First-principles data

| crystal | space group | case | theory | remark | result |
|---|---|---|---|---|---|
| CuInSn2 | No. 123 | - | DFT-PBEsol | without LO-TO splitting | top optical phonon 136 cm⁻¹ |
| Cd3MgS2SeTe | No. 38 | - | MACE-MPA-0 (machine-learned potential) | - | energy of formation -0.73 eV per atom |
| Pt2Ta | No. 63 | - | DFT-PBEsol | - | lowest optical phonon at the zone centre (negative if imaginary) 61.28 cm⁻¹ |
| Mn4CN | Fdd2 | - | DFT-r2SCAN | - | density of states within about 0.4 eV of the Fermi level 0.423 states/eV per atom; spin polarisation near the Fermi level -18.50 %; highest zone-centre vibration of the computed cell 649.9 cm⁻¹; largest spin moment on one atom 2.633 μB; energy of mixing from Mn2N and Mn2C in the Pnnm structure -8.419 meV/atom |
| Zn2HfO4 | Cmmm | - | PBE0 | - | computed band gap 4.64 eV |
| HfS4Ti | No. 164 | +3.6% biaxial strain in the (0001) plane | r²SCAN0 | - | computed band gap 1.94 eV |
| AsK2Li | No. 160 | - | DFT-PBEsol | - | elastic constant C11 40.03 GPa; elastic constant C13 6.52 GPa; elastic constant C33 7.20 GPa |
| Sr4HfPbO8 | P2/m | - | r²SCAN+SOC | - | computed smallest direct gap 2.468 eV |
| Hg3STe2 | P3m1 | - | DFT-PBEsol | without LO-TO splitting | top optical phonon 238 cm⁻¹ |
| CaHfPt2Ti | No. 119 | - | DFT-r2SCAN | - | density of states within about 0.2 eV of the Fermi level 0.539 states/eV per atom; Drude plasma energy (mean over directions) 2.979 eV; Drude plasma energy (in the basal plane) 2.757 eV; Drude plasma energy (along c) 3.381 eV; resistivity times mean free path, ρλ (mean over directions) 23.16 10⁻¹⁶ Ω m²; resistivity times mean free path, ρλ (in the basal plane) 28.80 10⁻¹⁶ Ω m² |
| As2O2Te | No. 139 | - | DFT-PBEsol | - | volume 15.4 Å³ per atom |
| AlNb2W3 | No. 123 | - | HISS | without LO-TO splitting | top optical phonon 352 cm⁻¹ |
| S4Sc3 | No. 139 | -1.6% biaxial strain in the (100) plane | DFT-r2SCAN | - | volume 19.2 Å³ per atom |
| Cu2GeMgTe4 | No. 121 | - | HISS | - | volume 28.4 Å³ per atom |
| O9YZr4 | No. 1 | - | DFT-r2SCAN | - | lowest optical phonon at the zone centre (negative if imaginary) 90.65 cm⁻¹ |
| SnTiV2 | No. 40 | - | DFT-r2SCAN | - | energy of formation -0.14 eV per atom |
| AgAuGa2Se4 | No. 10 | - | DFT-HSE06 | - | computed band gap 3.05 eV |
| Ge4Ta3TiZr4 | No. 121 | - | DFT-HSE06 | without LO-TO splitting | top optical phonon 314 cm⁻¹ |
| Ta3P5 | Cmcm | +3% biaxial strain in the (010) plane | DFT-PBEsol | doubtful: it relaxed to a cell whose proportions differ from the given one's by over 8% | volume 17.7 Å³ per atom |
| AgInSn | No. 166 | - | AM05 | - | density of states within about 0.2 eV of the Fermi level 0.417 states/eV per atom |
| AlNi4PZn | No. 123 | - | SevenNet-0 (machine-learned potential) | - | volume 12.1 Å³ per atom |
| CoGaSn | No. 216 | - | RPA@r²SCAN | - | energy of formation -0.09 eV per atom |
| Ge2La2NbTi | No. 115 | on the lattice of Y2TiNbGe2 | HISS | - | density of states within about 0.2 eV of the Fermi level 0.593 states/eV per atom |
| CPbV2 | No. 194 | - | PET-OMat-S (machine-learned potential) | - | shear modulus (Hill average) 55.76 GPa; Young's modulus (Hill average) 143.1 GPa; elastic constant C11 203.6 GPa; elastic constant C12 63.37 GPa; elastic constant C13 77.17 GPa; elastic constant C33 153.4 GPa |